At the r²SCAN level, the (0001) surface plane of Mo4V2N7 [P6_3/mcm] shows a work function of 3.25 eV.
At the r2SCAN+rVV10 level, Mg3AgTlTe5 [P1] shows a net magnetic moment of 0.00 μB/atom.
At the r²SCAN level, BeCN2 [Cmc2_1] shows a density of 2.70 g/cm³, an energy above competing phases of -82 meV/atom and a cohesive energy of 5.84 eV/atom.
According to r2SCAN+rVV10, LiCuSiS3 [Cc] has a calculated band gap of 2.12 eV.
According to GGA-PBEsol, BiSrO3 [P2_1/c] has a formation energy of -1.91 eV/atom.
At the r²SCAN level, ordered In1.5Al0.5S3 [R3] shows an electronic permittivity by r2SCAN of 7.60.
According to r²SCAN, InMg2LiF8 [P2/c] has a bulk modulus of 85 GPa.
At the r2SCAN+rVV10 level, Cu2WTe4 [I-42m] shows a formation energy of -0.06 eV/atom.